- single W atom adsorbed at a close-packed step of Ta(110): PBEsol energy change on moving from the terrace to the foot of the step -1.303 eV